{"formula": "SnIrSe4", "sg": "P2/m, #10", "xc": "HSE06+D3(BJ)", "frequency of the lowest Γ-point optical mode (negative values denote imaginary frequencies) [cm^-1]": 91.85}
{"formula": "CdMgO2", "sg": "I-42d", "xc": "SevenNet-0 (machine-learned potential)", "frequency of the lowest Γ-point optical mode (negative values denote imaginary frequencies) [cm^-1]": 100.4}
{"formula": "MgHg4Zn3Se8", "sg": "P3m1", "xc": "PET-MAD-S 1.6 (machine-learned potential)", "frequency of the lowest Γ-point optical mode (negative values denote imaginary frequencies) [cm^-1]": 15.11}
{"formula": "Ga2TiMg", "sg": "P4/mmm, #123", "xc": "DFT-HSE06", "frequency of the lowest Γ-point optical mode (negative values denote imaginary frequencies) [cm^-1]": 150.9}
{"formula": "TlAlAu2Ti2", "sg": "P-4m2, #115", "xc": "DFT-PBEsol", "frequency of the lowest Γ-point optical mode (negative values denote imaginary frequencies) [cm^-1]": 77.42}
{"formula": "Ba2In7Sn", "sg": "P-4m2", "xc": "PET-OMat-S (machine-learned potential)", "frequency of the lowest Γ-point optical mode (negative values denote imaginary frequencies) [cm^-1]": 11.01}
{"formula": "CsScSe2", "sg": "R-3m, #166", "xc": "PET-OMat-S (machine-learned potential)", "frequency of the lowest Γ-point optical mode (negative values denote imaginary frequencies) [cm^-1]": 57.12}
{"formula": "Co8NiPd", "sg": "P3m1", "xc": "PET-OMat-S (machine-learned potential)", "frequency of the lowest Γ-point optical mode (negative values denote imaginary frequencies) [cm^-1]": 45.11}
{"formula": "C6Br4S4", "sg": "P21/c, #14", "xc": "PET-MAD-S 1.6+D3(BJ) (machine-learned potential)", "frequency of the lowest Γ-point optical mode (negative values denote imaginary frequencies) [cm^-1]": 20.26}
{"formula": "Al6Nb", "sg": "C2/m, #12", "xc": "PET-OMAD-S (machine-learned potential)", "frequency of the lowest Γ-point optical mode (negative values denote imaginary frequencies) [cm^-1]": 97.55}
{"formula": "Sn4Co2Pd", "sg": "C2/m, #12", "xc": "DFT-HSE06", "frequency of the lowest Γ-point optical mode (negative values denote imaginary frequencies) [cm^-1]": 94.28}
{"formula": "HfTa2Sr3O9", "sg": "P-3m1, #164", "xc": "DFT-HSE06", "frequency of the lowest Γ-point optical mode (negative values denote imaginary frequencies) [cm^-1]": 79.51}